[DFT-PBE] InN [Fm-3m], on the lattice of PrN: Poisson's ratio (Hill average) = 0.221
[DFT-PBE] intermetallic NbMo2 [Fmmm]: Poisson's ratio (Hill average) = 0.316, longitudinal speed of sound in a polycrystal = 6.111 km/s, transverse speed of sound in a polycrystal = 3.172 km/s, elastic Debye temperature = 415.5 K